Simulation summary

Within transition-state theory on r²SCAN+rVV10, the reaction Cl* + Hf(MeCp)2Me(OMe) → Me* + Hf(MeCp)2Cl(OMe) (Hf(MeCp)2Me(OMe) = methoxo(methyl)bis(methylcyclopentadienyl)hafnium) on chlorinated monoclinic HfO2(-111), with 2.3 terminal Cl and 6.9 bridging Cl per nm² (1.31 nm² cell, gas at 10 Pa) (remark: this method missed its lab check on sticking probabilities; includes the strain of a crowded layer) is found to have a log10 of the net rate per site in s⁻¹ at 150 °C, ignoring competing reactions of -17.0, a log10 of the net rate per site in s⁻¹ at 250 °C, ignoring competing reactions of -14.5, a log10 of the net rate per site in s⁻¹ at 350 °C, ignoring competing reactions of -12.8 and a log10 of the net rate per site in s⁻¹ at 450 °C, ignoring competing reactions of -11.6.
Within optB88-vdW//r²SCAN+rVV10, the reaction ZrCp(NMe2)3 → C11H22N3Zr* + H* (by C-H scission, with the H going to the surface's N; ZrCp(NMe2)3 = (cyclopentadienyl)tris(dimethylamido)zirconium) on TiN (100), bare (simulation cell cross-section 1.16 nm²) (remark: r2SCAN+rVV10 missed its lab check on barriers; crowded by its periodic images) is found to have an activation barrier from the adsorbed state of 1.36 eV and a transition-state level, with the zero of energy at the separated reactants of -0.89 eV.
Within r²SCAN+rVV10, the reaction WCl4* + H2 → WHCl3* + HCl on amorphous SiO2 surface of 4.1 OH/nm² carrying the O-WCl4* product of the WCl5 step O-H* + WCl5 → O-WCl4* + HCl (simulation cell cross-section 1.45 nm²) (remark: not checked against measurements; one patch of a glass that a learned potential made; the precursor's own reaction is doubtful; the slab has a lower form) is found to have a reaction energy with the products still adsorbed, referenced to the separated reactants of 0.82 eV, an E(separated products) − E(separated reactants) of 1.25 eV and a product desorption energy of 0.43 eV.